Simulation summary

1. FeCoAl12 (Amm2), neutral Al vacancy (next to 10 Al and 1 Co), 28-atom cell, from the pure elements: DFT (PBEsol) formation energy 0.12 eV
2. Sr6Mg2N (Fm-3m), neutral Sr_Mg, 36-atom host supercell, chemical potentials taken from the elemental phases: DFT (PBEsol) formation energy 0.65 eV
3. Rb2TcF6 (P-3m1), neutral F_i, 27-atom host supercell, chemical potentials taken from the elemental phases: r2SCAN+D3(BJ) formation energy -2.15 eV
4. MgY3Ag4 (P4/mmm), neutral V_Y (site 1 of 3), 32-atom host supercell, chemical potentials taken from the elemental phases: hybrid DFT (HSE06) (remark: doubtful: it includes the strain energy of another functional's geometry) formation energy 1.81 eV